Computed values

* InGaZnO4 with an amorphous structure, O atom (bonded to 3 In and 1 Ga; 2.94 Å from the defect) at interstitial H (charge -1; as a hydroxyl; nearest metals In at 2.4 Å, Zn at 2.5 Å, Ga at 2.6 Å, Zn at 2.9 Å and In at 3.0 Å): HSE06 on r²SCAN geometries (remark: such values missed their lab check; a learned potential made the glass; the structure isn't a minimum in HSE06; it may ionize in a larger cell; metals trap two of the electrons, and in HSE06 such forms are almost never as stable as charge +1) ¹⁷O quadrupolar coupling constant C_Q 3.96 MHz